Computed values

At the DFT (r2SCAN) level, an O atom (bonded to 1 Ga and 3 Zn at 1.86 to 2.03 Å) in InGaZnO₄ in the amorphous state (sample 7, generated by quenching, no defect introduced) (remark: such values missed their lab check; a learned potential made the glass) shows a quadrupole coupling C_Q of ¹⁷O of -2.74 MHz and a field-gradient asymmetry η of 0.81.